1. cubic PtAl2 (platinum dialuminide) in #225, interstitial sulfur atom, most stable site, S replaces Pt and kicks it off its lattice site, S bonded to 8 Al, displaced Pt off-lattice, S from H2S releasing H2: RPBE on rescaled r2SCAN geometries (remark: not checked against measurements; the lowest interstitial has a host atom off its site, which may take a high barrier to reach; in the undisturbed crystal it would dissolve less, bind to vacancies much more strongly and perhaps move faster) solution energy (without zero-point energy) 0.42 eV, solution energy (with zero-point energy from r2SCAN) 0.33 eV
2. reaction SiH3CH3* → SiH2CH3* + H* on Si-terminated CoSi2(111) precovered with 2.7 Me-amd per nm², 1.49 nm² cell, Me-amd: N,N'-dimethylacetamidinate: rev-vdW-DF2 (remark: not checked against measurements; the layer rearranges into a lower form than its reference; an adsorbed state may be short-lived; the layer has a lower arrangement that the search missed) reaction energy (each species adsorbed separately) -0.76 eV
3. Ir(acac)(CO)2 adsorbed on Ir(211) precovered with 6.6 CH3 per nm², 1.82 nm² cell, acac: acetylacetonate: rev-vdW-DF2 (remark: this method missed its lab check on clean surfaces) adsorption energy (negative if bound) -1.48 eV, change in adsorption energy from the clean surface (positive if weaker) 2.88 eV
4. amorphous In-Ga-Zn oxide (In:Ga:Zn = 10:1:1), O atom (bonded to 2 In and 2 Zn; 3.53 Å from the defect) at an O vacancy with one H 2.1 Å away (charge -1; as H on metal; the missing O was bonded to 3 In and 1 Zn; the metals nearest to the vacant site are In at 1.6 Å, In at 1.8 Å, Zn at 2.4 Å, In at 2.8 Å and In at 3.5 Å): r²SCAN (remark: such values missed their lab check; a learned potential made the glass; it may ionize in a larger cell; metals trap two of the electrons, and in HSE06 such forms are almost never as stable as charge +1) quadrupole coupling C_Q of ¹⁷O 1.19 MHz, field-gradient asymmetry η 0.73
5. β-silicon nitride in #176, vacant nitrogen site next to a carbon-on-silicon substitution, 3-fold Si-coordinated N site, mean distance 1.73 Å, total magnetic moment 0 μB for q = +3 and 1 μB for q = +2: r²SCAN (remark: one charge is never the lowest (negative U); such values missed their lab check) effective phonon energy (charge +3, along the +3/+2 configuration coordinate) 28 meV, relaxation energy (charge +2, from the geometry of charge +3) 1.93 eV, Huang Rhys factor (charge +2, from the geometry of charge +3) 49, effective phonon energy (charge +2, along the +3/+2 configuration coordinate) 36 meV
6. non-crystalline In–Ga–Zn oxide with [In]:[Ga]:[Zn] = 2:1:3, Ga atom (neighbours O at 1.90, 1.91, 1.92, 1.98 and 2.14 Å; nearest metal Zn at 2.78 Å), pristine, quenched model 7: LAK ΔSCF on r2SCAN geometries (remark: not checked against measurements; a learned potential made the glass) core-level Ga 2p binding-energy shift (relative to its element's mean in the defect-free film) 0.15 eV
7. ferroelectric LN in #161, cobalt-on-niobium substitution: HSE (remark: this charge state isn't settled) distance from the Co atom to its nearest neighbour, O (charge +6) 1.67 Å, displacement of the Co atom from the lattice site (charge +6) 0.87 Å, distance from the Co atom to its nearest neighbour, O (charge +5) 1.74 Å, displacement of the Co atom from the lattice site (charge +5) 0.79 Å, distance from the Co atom to its nearest neighbour, O (charge +4) 1.73 Å, displacement of the Co atom from the lattice site (charge +4) 0.76 Å
8. polar Pca2₁ phase of HfO2 with 12.5 cat.% La and F on 6.25% of anion sites, zero pressure, one Hf28La4O60F4 SQS: LDA mean static permittivity (at fixed strain) 21.9, static permittivity along the long axis a (at fixed strain) 20.0, static permittivity along b (at fixed strain) 23.2, static permittivity along the polar axis c (at fixed strain) 22.6